First-principles data

| Crystal | System | Theory | Voronoi spin population of the atom [electrons] |
|---|---|---|---|
| Si | complex formed by substitutional C and substitutional Zn, charge -1, spin 1/2, about Cs symmetry, nucleus: Si with 3 Si at 2.34 to 2.36 Å and 1 Zn at 2.42 Å, 3.78 Å from the atom with the most spin | DD-PBE0 on HSE06 geometries | 0.009 |